Computed values

PBEsol gives intermetallic La₂ScAg(110) (P4mm, tetragonal) (film thickness 10.0 Å) an electron work function of 3.08 eV.
r2SCAN predicts that intermetallic CoPtPdNi(100) (I-4m2, tetragonal) (film thickness 7.5 Å) has an electron work function of 4.90 eV.
BEEF-vdW predicts that substitutional H on the O site (4-fold site) in fergusonite yttrium niobate (1 out of 16) has a total magnetic moment per cell of 1 Bohr magnetons and a maximum site-projected spin moment of 0.604 Bohr magnetons.
vdW-DF-C09 predicts that Pt2Ni (I41/amd) has a DOS within ~0.4 eV of E_F of 1.513 states/eV per atom, a DOS spin polarization near E_F of -32.40 % and a maximum site-projected spin moment of 0.724 Bohr magnetons.
r2SCAN+D3(BJ) gives a neutral Cu interstitial defect in hafnium tin platinum sulfide (HfSnPt₂S₈) (P1, triclinic) (periodic cell with 24 atoms) a greatest distance moved by any host atom of 0.168 angstrom.
WC gives substitutional Nb on the Ta site in intermetallic TaIrCo (P6₃/mmc, hexagonal) (25% Nb doping) a DOS within ~0.4 eV of E_F of 0.693 states/eV per atom.
AM05 gives the (100) surface of LaRhPdSi2 (I-4m2) (6.2 Å film) a DOS within ~0.2 eV of E_F of 0.673 states/eV per atom.
MS0 predicts that neutral Sb on the In site (site 2 of 3) in indium gallium aluminum antimonide (In₃GaAl₄Sb₈) (Pm, monoclinic) (32-atom cell, μ_i = μ_i(pure element)) (remark: doubtful: it includes the strain energy of another functional's geometry) has an E_f of 1.58 eV.
r2SCAN gives a neutral Pb vacancy in barium scandium lead oxide (Ba₃ScPb₂O₉) (P-3m1, trigonal) (30-atom cell, μ_i = μ_i(pure element)) (remark: doubtful: the cell, or its vacuum, may be too small for this result) an E_f of 9.82 eV.
PBEsol gives the (010) surface of Ba4Ag2O (P21/m) (11.7 Å film) a theoretical E_g of 0.00 eV.
HISS predicts that the (11-20) surface of HgIn4As4Se (R3m) (8.6 Å film) has a valence band maximum below the vacuum level of 5.71 eV.
HSE06 gives NiAs-type niobium monosulfide(10-10) (P6₃/mmc, hexagonal) (film thickness 8.5 Å) a DOS within ~0.2 eV of E_F of 0.390 states/eV per atom.
HSE06 predicts that a neutral Sc vacancy (site 2 of 3) in scandium bismuth selenide (Sc₅BiSe₄) (Immm, orthorhombic) (30-atom cell, μ_i = μ_i(pure element)) (remark: doubtful: it includes the strain energy of another functional's geometry) has an E_f of 0.43 eV.
r2SCAN predicts that a neutral S self-interstitial in Zn₃S₂Se (P3m1, trigonal) (periodic cell with 24 atoms) has a greatest distance moved by any host atom of 1.369 angstrom.
r2SCAN+rVV10+SOC gives the (010) facet of magnesium lead selenide (MgPb₄Se₅) (C2/m, monoclinic) (film thickness 8.4 Å) (remark: doubtful: it includes the strain energy of another functional's geometry) a surface energy of 0.42 J/m².
HSE06 gives intermetallic Na₆MgSn₂(001) (C2/m, monoclinic) (film thickness 9.2 Å) a theoretical E_g of 0.27 eV.
LDA predicts that Co substituting for Ni (site 1 of 3) in Pd2Ni5 (R-3m) (20% Co) has a DOS within ~0.4 eV of E_F of 1.457 states/eV per atom, a DOS spin polarization near E_F of -56.25 %, a total magnetic moment per cell of 4.699 Bohr magnetons and a maximum site-projected spin moment of 1.743 Bohr magnetons.
MACE-MPA-0 (machine-learned potential) predicts that SnCa₁₂Si₃O₄ (Pm, monoclinic) (remark: doubtful) has a G_VRH of 43.35 GPa, a Hill Young's modulus E_H of 104.7 GPa, an ω_max(Γ) of the simulation cell of 371.8 cm⁻¹, a Voigt-Reuss-Hill Poisson ratio ν_VRH of 0.207, a longitudinal sound velocity v_l (polycrystalline) of 6.443 km/s and a polycrystalline transverse sound velocity of 3.916 km/s.
SevenNet-0 (machine-learned potential) gives a neutral Ti vacancy in titanium vanadium nitride (TiVN) (P3m1, trigonal) (27-atom cell, μ_i = μ_i(pure element)) an E_f of 3.72 eV.
MACE-MPA-0 (machine-learned potential) predicts that substitutional Ca on the La site (14-fold site) in intermetallic La₅AgPb₃ (P6₃/mcm, hexagonal) (1 out of 20) has a ΔE_sub of 0.00 eV.
SCAN predicts that a neutral Hf vacancy (site 1 of 3) in Hf3TaAl2C2 (P3m1) (32-atom cell) has a DOS within ~0.4 eV of E_F of 0.341 states/eV per atom.
HSE06 predicts that Cl substituting for Se (site 1 of 2) in MgAg2SiSSe3 (Cm) (1 in 12) has a theoretical widest DOS gap near the Fermi level E_F of 1.116 eV, a theoretical gap between the highest occupied and lowest unoccupied levels of 1.116 eV, a total magnetic moment per cell of 1 Bohr magnetons and a maximum site-projected spin moment of 0.254 Bohr magnetons.
LDA predicts that BaCuAlSi2 (I-4m2) has a DOS within ~0.4 eV of E_F of 0.267 states/eV per atom.
PET-MAD-S 1.6 (machine-learned potential) predicts that lead cadmium sulfide (Pb₃CdS₄) (Imm2, orthorhombic) has a mean atomic volume of 25.9 A^3/atom.